Compound	Space group	Method	Result
Cs2TlTiOF5	I4mm	r²SCAN	average Bader volume of Cs 34.7 Å^3; average Bader volume of Tl 26.9 Å^3; average Bader volume of Ti 6.8 Å^3; average Bader volume of O 16.9 Å^3; average Bader volume of F 15.3 Å^3
BaFeF₄	Cmc2₁	r²SCAN+U shifted to the HSE06 gap	photon energy at which the direct absorption coefficient reaches 1 μm⁻¹ 6.07 eV; calculated energy difference ΔE (absorption onset minus band gap) 2.07 eV; photon energy at which the direct absorption coefficient reaches 10 μm⁻¹ 6.19 eV; direct absorption coefficient at 589 nm 0.00 per μm; ideal solar cell efficiency η (thickness L = 0.5 μm, direct absorption) 0.0 %